Calculated properties

r²SCAN predicts that cleavage through a sheet of interstitial H in the (111) plane of C (Fd-3m) (36.48 H per nm² or 2 per primitive cell of the plane, neutral cell, cut between atomic planes 1.54 Å apart, with H on the relaxed surface after cleaving) has a net Bader charge of hydrogen, the lower of its 2 different values of -0.04 e, a net Bader charge of hydrogen, the higher of its 2 different values of -0.03 e, a closest H-C contact of 1.104 angstrom and a vertical position of H with respect to the outermost host atom (positive outward) of 1.10 angstrom.